Simulation summary

| crystal | case | theory | remark | lowest-formation-energy charge state across the whole amorphous In₃GaZn₂O₈ band gap [e] |
|---|---|---|---|---|
| O-deficient site (V_O) with 2 F added, close to the a-HfO₂/a-In₃GaZn₂O₈ interface | within non-crystalline In₃GaZn₂O₈, 0.5 Å from interface no. 2 | HISS | one site in one model; shallow levels aren't counted | 0.00 |